Calculated properties

r2SCAN+rVV10 shifted to the HSE06 gap gives Na2LiI3 (#71) a refractive index at long wavelengths of 1.90, an electronic permittivity of 3.61, a refractive index at 589 nm of 1.95, a birefringence at long wavelengths of 0.001, a birefringence at 589 nm of 0.002 and a Abbe number of 25.
r2SCAN+rVV10 shifted to the HSE06 gap predicts that C28H18N6O10Zn2 (P-1) has a refractive index at long wavelengths of 1.80, an electronic permittivity of 3.24, a refractive index at 589 nm of 1.85, a birefringence at long wavelengths of 0.257, a birefringence at 589 nm of 0.288 and a Abbe number of 20.
r2SCAN+rVV10 shifted to the HSE06 gap predicts that SnGe2F8 (#12) has a refractive index at long wavelengths of 1.65, an electronic permittivity of 2.72, a refractive index at 589 nm of 1.68, a birefringence at long wavelengths of 0.071, a birefringence at 589 nm of 0.083 and a Abbe number of 30.
r2SCAN shifted to the HSE06 gap predicts that NaScSiO4 (#62) has a refractive index at long wavelengths of 1.71, an electronic permittivity of 2.93, a refractive index at 589 nm of 1.73, a birefringence at long wavelengths of 0.039, a birefringence at 589 nm of 0.042 and a Abbe number of 52.
r2SCAN shifted to the HSE06 gap predicts that KPb (#142) has a refractive index at long wavelengths of 3.77, an electronic permittivity of 14.2, a refractive index at 589 nm of 3.52, a birefringence at long wavelengths of 0.086, a birefringence at 589 nm of 0.578 and an onset of direct absorption at 1 per μm of 1.07 eV.
r2SCAN shifted to the HSE06 gap + SOC predicts that apatite-type Pb5(AsO4)3Cl has a refractive index at long wavelengths of 2.11, an electronic permittivity of 4.43, a refractive index at 589 nm of 2.18, a birefringence at long wavelengths of 0.017, a birefringence at 589 nm of 0.020 and a Abbe number of 22. In the lab, it shows a refractive index of 2.14 (mimetite, at 589 nm, single value for anisotropic crystal) and a size of the birefringence of 0.01 (mimetite, at 589 nm).
r2SCAN+U shifted to the HSE06 gap gives RbMn3O8 (#12) a refractive index at long wavelengths of 3.19, an electronic permittivity of 10.2, a refractive index at 589 nm of 2.31, a birefringence at long wavelengths of 0.892, a birefringence at 589 nm of 1.524 and an onset of direct absorption at 1 per μm of 0.96 eV.
r2SCAN shifted to the HSE06 gap predicts that PbAlAtO6 (P312) has a refractive index at long wavelengths of 2.27, an electronic permittivity of 5.14, a refractive index at 589 nm of 2.61, a birefringence at long wavelengths of 0.018, a birefringence at 589 nm of 0.282 and an onset of direct absorption at 1 per μm of 1.60 eV.
r2SCAN+rVV10 shifted to the HSE06 gap gives BSe (#166) a refractive index at long wavelengths of 2.59, an electronic permittivity of 6.72, a refractive index at 589 nm of 2.71, a birefringence at long wavelengths of 0.454, a birefringence at 589 nm of 0.511 and a Abbe number of 19.
r2SCAN shifted to the HSE06 gap + SOC predicts that Ca2PbI6 (#166) has a refractive index at long wavelengths of 2.18, an electronic permittivity of 4.73, a refractive index at 589 nm of 2.35, a birefringence at long wavelengths of 0.041, a birefringence at 589 nm of 0.098 and an onset of direct absorption at 1 per μm of 2.40 eV.
r2SCAN+U shifted to the HSE06 gap predicts that RbNa2CrO4 (#121) has a refractive index at long wavelengths of 1.73, an electronic permittivity of 3.00, a refractive index at 589 nm of 1.77, a birefringence at long wavelengths of 0.020, a birefringence at 589 nm of 0.030 and an onset of direct absorption at 1 per μm of 4.20 eV.
r2SCAN shifted to the HSE06 gap predicts that BiInO3 (Pcca) has a refractive index at long wavelengths of 2.18, an electronic permittivity of 4.76, a refractive index at 589 nm of 2.28, a birefringence at long wavelengths of 0.095, a birefringence at 589 nm of 0.110 and an onset of direct absorption at 1 per μm of 3.06 eV.
r2SCAN+rVV10 shifted to the HSE06 gap gives C5H10Cl3MoO2 (P-1) a refractive index at long wavelengths of 1.76, an electronic permittivity of 3.08, a refractive index at 589 nm of 1.79, a birefringence at long wavelengths of 0.085, a birefringence at 589 nm of 0.098 and a Abbe number of 26.
r2SCAN shifted to the HSE06 gap gives TbTmCF2 (#156) a refractive index at long wavelengths of 2.47, an electronic permittivity of 6.13, a refractive index at 589 nm of 3.12, a birefringence at long wavelengths of 0.252, a birefringence at 589 nm of 0.883 and an onset of direct absorption at 1 per μm of 2.14 eV.
r2SCAN shifted to the HSE06 gap gives Ba3Be2[B4O9(OH)](BO3) (Cm) a refractive index at long wavelengths of 1.65, an electronic permittivity of 2.72, a refractive index at 589 nm of 1.66, a birefringence at long wavelengths of 0.049, a birefringence at 589 nm of 0.051 and a Abbe number of 68.
r2SCAN+U shifted to the HSE06 gap predicts that CuMnSbO6 (P42nm) has a refractive index at long wavelengths of 2.70, an electronic permittivity of 7.31, a refractive index at 589 nm of 3.40, a birefringence at long wavelengths of 0.082, a birefringence at 589 nm of 0.239 and an onset of direct absorption at 1 per μm of 2.15 eV.